DFT results

Ba2AgSn (Fm-3m) was studied in r2SCAN meta-GGA, where its states at Fermi level with spin-orbit coupling equals 0.91 per eV per atom. Within r2SCAN meta-GGA, LaAuPb (P63/mmc) is found to have a states at Fermi level with spin-orbit coupling of 0.18 per eV per atom. Sc2CoIr (Fm-3m) was studied in r2SCAN meta-GGA, where its states at Fermi level with spin-orbit coupling equals 0.28 per eV per atom and its cohesive energy with spin-orbit coupling equals 5.51 eV/atom. Within r2SCAN+rVV10, BiLa₃S₂ (No. 164) is found to have a states at Fermi level with spin-orbit coupling of 0.44 per eV per atom. Within r2SCAN+rVV10, YbCdO₂H₂Cl₂ (No. 156) is found to have a states at Fermi level with spin-orbit coupling of 0.61 per eV per atom. Within r2SCAN meta-GGA, AuCu₄Hf (No. 216) is found to have a states at Fermi level with spin-orbit coupling of 0.57 per eV per atom. Within r2SCAN meta-GGA, Zr₆GeTe₂ (No. 189) is found to have a states at Fermi level with spin-orbit coupling of 0.72 per eV per atom. Within r2SCAN meta-GGA, Ir₄Hf₃Sc (No. 47) is found to have a states at Fermi level with spin-orbit coupling of 0.64 per eV per atom and a cohesive energy with spin-orbit coupling of 6.95 eV/atom.